First-principles data

Formula; Space group; System; Method; net spin magnetization summed over all C sites [electrons]; net spin magnetization summed over all Co sites [electrons]; net spin magnetization summed over all Si sites [electrons]
3C-SiC; F-43m; Co on Si's site, 3C polytype, charge -1, spin 2, about D2d symmetry; DD-PBE0 on HSE06 geometries; 1.04; 2.69; 0.26